crystal; symmetry; case; measured; method; remark; result
MnSb2Se4; P-1; neutral Se vacancy (site 4 of 4), 28-atom cell; -; DFT (LDA); "not the ground state; doubtful"; spin polarization ratio near the Fermi energy 7.84 %
zinc-blende BeS; F-43m; (110) surface, 5.2 Å film; bulk BeS (F-43m): band gap = 5.5 eV; DFT-r2SCAN; -; calculated band gap 2.74 eV
SnGe3Se2Te2; P1; neutral F interstitial, 32-atom cell, from the pure elements; -; DFT-PBEsol; doubtful; energy of formation -2.03 eV
CoAgCaAs2; I-4m2; (100)-oriented surface, 4.1 Å film; -; DFT-PBEsol; -; electronic DOS in a window of about ±0.2 eV centered on the Fermi energy 0.609 states/eV per atom
In7P2As5; R3m; neutral As-on-P antisite (site 2 of 2), 42-atom cell; -; HSE06+D4; -; "calculated widest band gap in the vicinity of the Fermi level 0.590 eV; calculated gap between the highest occupied and lowest unoccupied levels 0.590 eV"
KNaSe; F-43m; Sr substituting for K, 25% Sr; -; DFT-HSE06; -; "calculated widest band gap in the vicinity of the Fermi level 2.274 eV; calculated gap between the highest occupied and lowest unoccupied levels 0.000 eV"
ThPdSn; F-43m; (110) surface, 9.5 Å film; -; DFT-HSE06; -; ionisation energy 3.65 eV
ScTaO4; Cmmm; (100) surface, 6.7 Å film; -; DFT-r2SCAN; -; calculated band gap 1.79 eV
BiSbTe3; P21/m; isolated sheet, 1 layer; -; DFT (LDA); -; calculated smallest direct gap 1.000 eV
ζ-Nb4C3; -; neutral C vacancy (site 2 of 2), 28-atom cell, Nb-rich; -; PET-OMat-S (machine-learned potential); -; energy of formation -0.63 eV
Rb3Cs; Fm-3m; (110)-oriented surface, 16.0 Å film; -; DFT-r2SCAN; -; electronic DOS in a window of about ±0.2 eV centered on the Fermi energy 0.898 states/eV per atom
TiPO4; Cmcm; Ge substituting for P, 25% Ge; -; DFT-PBE; -; electronic DOS in a window of about ±0.4 eV centered on the Fermi energy 0.200 states/eV per atom
Al2AsBi; P3m1; -; -; DFT-PBEsol; -; "lattice parameter along the a axis 4.233 Å; unit-cell edge length c 6.996 Å; volumetric mass density 5.167 g/cc; average nearest-neighbor distance 2.542 Å; shortest interatomic distance d_min 2.478 Å"
Cs2O (dicesium oxide); R-3m; (11-20)-oriented surface, 6.4 Å film; bulk Cs2O (R-3m): band gap = 2.0 eV (approximate); DFT-PBE; -; calculated band gap 0.62 eV
HfBr4 (hafnium(IV) bromide); P2/c; -; HfBr4 (Pa-3): density = 5.09 g/cm³ (theoretical (X-ray) density); r²SCAN+D3(BJ); -; "volumetric mass density 5.159 g/cc; average nearest-neighbor distance 2.524 Å; lattice parameter along the a axis 6.674 Å; lattice parameter b 7.778 Å; unit-cell edge length c 6.517 Å; conventional unit-cell parameter β 108.6 °"
GeBiSbTe4; P21/m; -; -; DFT (LDA); -; effective mass of electrons 0.11 m_e
HfZr2CN2; Immm; (001) surface, 9.8 Å film; -; r²SCAN+rVV10; -; electronic DOS in a window of about ±0.2 eV centered on the Fermi energy 0.378 states/eV per atom
SnGeN2; Ima2; (010) surface, 3.9 Å film; -; DFT-PBEsol; -; calculated smallest direct gap 1.094 eV
3R-CaSi2; R-3m; (10-11) surface, 12.9 Å film; -; DFT-r2SCAN; doubtful: it includes the strain energy of another functional's geometry; γ_surf 1.05 J/m²
Ga2Al6Te3Se5; Pm; -; -; PBE0@PBE; -; calculated band gap 2.27 eV
AgPtRu2; P3m1; Au substitutional on Ru (site 5 of 6), 16.7% Au; -; DFT-PBEsol; -; electronic DOS in a window of about ±0.4 eV centered on the Fermi energy 0.699 states/eV per atom
Ge2SiC; Pmn21; neutral H interstitial, 32-atom cell, from the pure elements; -; PET-OMat-S (machine-learned potential); -; energy of formation 0.11 eV
Al2Cu2Ag; R3m; Hg substitutional on Al (next to 3 Ag, 6 Al and 3 Cu), 1 in 14; -; vdW-DF-C09; -; electronic DOS in a window of about ±0.4 eV centered on the Fermi energy 0.318 states/eV per atom
HfSSe; P3m1; neutral Hf vacancy (site 1 of 4), 36-atom cell, from the pure elements; -; PBE+D3(BJ); -; energy of formation 7.31 eV
Ga2Al2As3Sb; R3m; (11-20) surface, 6.2 Å film; -; DFT (LDA); doubtful: it includes the strain energy of another functional's geometry; γ_surf 0.80 J/m²
MoTiS3Te; P3m1; neutral Te-on-Mo antisite, 24-atom cell; -; vdW-DF2; -; "electronic DOS in a window of about ±0.4 eV centered on the Fermi energy 0.491 states/eV per atom; spin polarization ratio near the Fermi energy 10.10 %; M_tot per cell 0.604 μB; largest atomic spin magnetic moment 0.145 μB"
MoNbSe4; P-6m2; As substitutional on Se (next to 3 Nb), 6.25% As; -; PBE+D3(BJ); -; electronic DOS in a window of about ±0.4 eV centered on the Fermi energy 0.412 states/eV per atom
LaAuIn; P-62m; Ag substituting for Au (next to 6 In and 3 La), 1 in 9; -; DFT-PBEsol; -; "lattice parameter along the a axis 7.723 Å; unit-cell edge length c 4.272 Å; average distance from the dopant site to its 9 nearest neighbors 2.981 Å; ΔV/V (per-atom volumes) 0.158 %"
NbTiO4; Cmmm; (100)-oriented surface, 6.6 Å film; -; DFT-r2SCAN; -; "average nearest-neighbor distance 1.899 Å; separation of the film's two opposite outermost atomic planes 6.240 Å; shortest interatomic distance d_min 1.815 Å"
CdMgS2; R-3m; (11-20)-oriented surface, 11.4 Å film; -; HSE06@PBE; -; calculated band gap 1.82 eV
KAlF4 (potassium aluminium tetrafluoride); I-4m2; (100)-oriented surface, 14.6 Å film; -; PBE+D3(BJ); -; ionisation energy 8.79 eV
Pb3SiSn4; Cm; -; -; DFT-PBEsol; -; ΔE_f 0.22 eV atom⁻¹